Computed values

HISS run on interstitial O near the interface of orthorhombic HfO2(100) on amorphous SiO2, 1.2 Å into the amorphous SiO2 from interface 1, bonded to 2 O at charge +2, bonded to 1 Hf + 1 Si at charge -2 (remark: one site in one model; a metastable level in HSE06; not converged with the cell's size; the same calculation in HSE06 missed its lab check) finished: position of the -1/-2 level above the valence-band top of orthorhombic HfO2 = 2.94 eV